First-principles data

IrSi (iridium monosilicide) in Pnma, no. 62, Brᵢ, Br_Si plus the kicked-out Si atom, p_Br₂ = 1 bar, competing compounds not considered
functional: r²SCAN+rVV10 on rescaled r²SCAN geometries
remark: not checked against measurements; the lowest interstitial has a host atom off its site, which may take a high barrier to reach; the small cell strains the interstitial, raising its energy
log10 of the bromine solubility (atoms per host atom) at 100 °C: -82.3
log10 of the bromine solubility (atoms per host atom) at 400 °C: -47.5
log10 of the bromine solubility (atoms per host atom) at 800 °C: -31.3

Ti5Si3 in P63/mcm, interstitial Br, under 1 bar of Br2, if no compound forms
functional: RPBE on rescaled r²SCAN geometries
remark: not checked against measurements
log10 of the bromine solubility (atoms per host atom) at 100 °C: -10.7
log10 of the bromine solubility (atoms per host atom) at 400 °C: -8.6
log10 of the bromine solubility (atoms per host atom) at 800 °C: -7.5

TiAl3 in I4/mmm, interstitial Br, Br takes a site of Al and pushes that atom out, under 1 bar each of HBr and H2, if no compound forms
functional: r²SCAN+rVV10 on rescaled r²SCAN geometries
remark: not checked against measurements
log10 of the bromine solubility (atoms per host atom) at 100 °C: -72.8
log10 of the bromine solubility (atoms per host atom) at 400 °C: -42.4
log10 of the bromine solubility (atoms per host atom) at 800 °C: -28.2

Al (aluminum) in Fm3̄m, no. 225, Br at a vacancy trap site, equilibrium vacancies, 1 bar Br₂, compound formation excluded
functional: RPBE on rescaled r²SCAN geometries
remark: not checked against measurements
log10 of the bromine solubility (atoms per host atom) at 100 °C: -32.8
log10 of the bromine solubility (atoms per host atom) at 400 °C: -19.9
log10 of the bromine solubility (atoms per host atom) at 800 °C: -13.8